Computed values

formula & space group & experiment & functional & remark & result \\
\hline
BaMg2Ag4Si2 & P4/mmm & - & PBEsol & - & electrical resistivity of a square nanowire 8 nm wide at room temperature 28.5 μΩ-cm \\
YPt$_2$Al$_2$ & I4/mmm, no. 139 & - & r2SCAN, for the best-conducting or the mean polarisation & - & E$_{pl}$ of the lowest plasmon mode (best-conducting or average polarization) 16.18 eV \\
RbSr(CO$_3$)F & P$\bar{6}$m2, no. 187 & - & r2SCAN & without LO-TO splitting & ω$_{max}$(Γ) 1445 cm-1 \\
delafossite silver chromite & R$\bar{3}$m, no. 166 & - & r2SCAN+U, averaged at 300 K & - & ⟨m$_h$*⟩ 4.27 mₑ \\
ilmenite-type zinc metastannate & - & - & r2SCAN & - & ρ 6.76 g/cm3; cohesive energy per atom 4.37 eV per atom \\
LaBrCl & I4mm, no. 107 & - & r2SCAN+rVV10 & - & ρ 5.22 g/cm3; E$_{hull}$ (compound itself excluded from the hull) 41 meV atom⁻¹; cohesive energy per atom 4.62 eV per atom; DOS(E$_F$) 0.31 per eV per atom \\
CoSi & P6/mmm & CoSi (P213): density = 6.582 g/cm³ (X-ray) & r2SCAN & - & ρ 5.90 g/cm3; E$_{hull}$ (compound itself excluded from the hull) 172 meV atom⁻¹; cohesive energy per atom 5.00 eV per atom; DOS(E$_F$) 0.28 per eV per atom \\
layered LCO & R$\bar{3}$m, no. 166 & - & r2SCAN+U & - & static dielectric constant κ 12.3 \\
HgPt$_2$Te$_2$ & R$\bar{3}$m, no. 166 & - & r2SCAN+rVV10, from the Fermi surface & - & ⟨ω$_p$⟩ 5.63 eV \\
Ca$_3$ScO$_3$N & P4/mmm, no. 123 & - & r2SCAN & - & computed band gap 1.40 eV \\
ZrRh$_2$P$_2$ & P$\bar{3}$m1, no. 164 & - & PBEsol, at 300 K with vibrations & - & vibrationally corrected PBEsol equilibrium volume at room temperature 15.57 Å3/atom \\
Rb$_2$SrHfO$_4$ & I$\bar{4}$, no. 82 & - & r2SCAN & without LO-TO splitting & ω$_{max}$(Γ) 727 cm-1 \\
CsPbBO$_3$ & P2$_1$3, no. 198 & - & HSE06 & - & mean atomic volume 21.9 Å3/atom \\
Cs2Nb3Sn5I & R-3m & - & r2SCAN & - & net magnetization 0.00 μ_B/atom \\
Sc$_2$Zr$_3$S$_7$ & P$\bar{1}$, no. 2 & - & r2SCAN & - & α$_{sol}$ (flat surface) 55 %; luminous transmittance in daylight (200 nm film) 2 % \\
CsHgCl3 & P3221 & - & an optimally tuned hybrid with spin-orbit coupling & - & computed band gap 3.61 eV \\